Simulation summary

HSE06 run on H_O (one H on an O site) in amorphous In-Ga-Zn oxide with In:Ga:Zn = 3:2:1, mean over 4 sites with 2 In + 1 Ga + 1 Zn around the site (remark: a learned potential made the glass; not checked against measurements) finished: energy change per H on filling the vacancy from H2 gas (negative if energy is released), charge state 0 when empty and +1 when filled, E_F = E_C = -0.75 eV, energy change per H on filling the vacancy from H2 gas (negative if energy is released), charge state +2 when empty and +1 when filled, E_F = E_C = -0.21 eV